DFT results

| Crystal | Theory | Remark | Result |
|---|---|---|---|
| orthorhombic Sr₂PdO₃(001) on a monoclinic SrNb₂O₆(010) substrate | r2SCAN+rVV10 with HSE06 band edges | - | valence band step from SrNb₂O₆ to Sr₂PdO₃ 1.91 eV; conduction band step from SrNb₂O₆ to Sr₂PdO₃ -0.574 eV |
| hexagonal MoN(112̄0)/antifluorite K₂Te(111) | r2SCAN+rVV10 with HSE06 band edges | this method failed a lab check: a barrier's change between two metals on one substrate | n-SBH 0.473 eV; p-SBH 2.31 eV |
| orthorhombic NiGe(001)/hexagonal Tc(101̄1) stack | r2SCAN+rVV10 | - | W_sep 3.79 J/m^2; d_min (film–substrate) 2.41 angstrom; V_CPD -0.306 eV |
| monolayer HfS2 on CuZn(110) | r2SCAN+rVV10 with HSE06 band edges | this method failed a lab check: a barrier's change between two contacts, against spectra | n-SBH 0.307 eV; p-SBH 1.75 eV |
| rhombohedral CaCN₂(011̄2) on a rhombohedral Bi₂Se₃(0001) substrate | r2SCAN+rVV10 with HSE06 band edges | - | valence band step from Bi₂Se₃ to CaCN₂ 0.234 eV; conduction band step from Bi₂Se₃ to CaCN₂ 4.87 eV |
| hexagonal TaB₂(101̄1)/sodalite-type Ca₄Al₆O₁₃(100), coincidence cell 2 | r2SCAN+rVV10 with HSE06 band edges | this method failed a lab check: a barrier's change between two metals on one substrate | n-SBH 2.74 eV; p-SBH 2.86 eV |
| R-3m Sr3V2O8(0001) on Fm-3m CaS(100) | r2SCAN+rVV10 | - | W_sep 0.569 J/m^2; d_min (film–substrate) 2.50 angstrom; interface dipole potential -1.85 eV |
| bcc K(110)/skutterudite CoSb₃(110) | r2SCAN+rVV10 with HSE06 band edges | this method failed a lab check: a barrier's change between two metals on one substrate | n-SBH 0.675 eV; p-SBH 0.119 eV |
| Cmcm ZrSi2(021) on C2/m CoGe(110) | r2SCAN+rVV10 | - | W_sep 3.77 J/m^2; d_min (film–substrate) 2.12 angstrom; V_CPD -0.0524 eV |
| fcc Pd(110)/orthorhombic NdRhO₃(100) stack | r2SCAN+rVV10 | this method failed a lab check: work of separation | W_sep 2.35 J/m^2 |
| fcc Cu(111)/orthorhombic TlAgTe(001) | r2SCAN+rVV10 with HSE06 band edges | this method failed a lab check: a barrier's change between two metals on one substrate | n-SBH 0.715 eV; p-SBH 0.164 eV |
| Nb(110)/HfO₂(100) (polar orthorhombic hafnia structure) | r2SCAN+rVV10 | - | interfacial distance 1.43 angstrom |